Calculated properties

non-crystalline InGaZnO₄, 24 Zn atoms, undefected host, quenched structure no. 3; HSE06 on r2SCAN geometries (remark: such values missed their lab check; a learned potential made the glass); average absolute nuclear quadrupole coupling constant C_Q of ⁶⁷Zn across all sites 22.5 MHz; mean abs(C_Q) of ⁶⁷Zn (14 sites, Zn–O CN = 4) 20.3 MHz; mean abs(C_Q) of ⁶⁷Zn (9 sites, Zn–O CN = 5) 22.5 MHz
non-crystalline In–Ga–Zn oxide with [In]:[Ga]:[Zn] = 2:3:1, 12 Zn atoms, undefected host, quenched structure no. 1; r2SCAN with semicore states (remark: such values missed their lab check; a learned potential made the glass); average absolute nuclear quadrupole coupling constant C_Q of ⁶⁷Zn across all sites 22.4 MHz; mean abs(C_Q) of ⁶⁷Zn (5 sites, Zn–O CN = 4) 26.4 MHz; mean abs(C_Q) of ⁶⁷Zn (6 sites, Zn–O CN = 5) 19.1 MHz